Simulation summary

formula; space group; case; method; computed band gap Eg [eV]
CsRbAg2Te2; #164; in the unit cell of CsKAg2Te2; r2SCAN+D3(BJ); 1.08